1. short-circuited TiN(111)/Hf0.5Zr0.5O2(001)/TiN(111) capacitor with a polar Pca2_1 film and Ti-terminated electrodes, 8 cation planes thick, ordered alloy, rock-salt TiN strained to fit the film, abrupt single-domain model, polarization counted from cubic fluorite, with Zr in place of all the outermost cations at its top interface, at the bottom electrode: TASK on r2SCAN+rVV10 geometries (remark: the same calculation in r2SCAN+rVV10 missed its lab check; electrons in the film probably pin an interface's barrier; includes any change in the interface's bonding) ΔΦB for electrons (P away from electrode − P toward electrode) 0.55 eV
2. shorted thin-film capacitor of wurtzite-structured Al0.86B0.14N(0001) with Si-terminated NiSi2(111) as top and bottom electrodes, 8 cation planes, ordered alloy with zigzag chains of the minority cation, fluorite-type NiSi2 strained to the film, abrupt single-domain model: PBEsol on r2SCAN+rVV10 geometries (remark: the same calculation in r2SCAN+rVV10 missed its lab check; the electrode is strained by up to 5.8%; an electrode reconstructed; includes any change in the interface's bonding) ΔΦB for electrons (P away from electrode − P toward electrode) -0.61 eV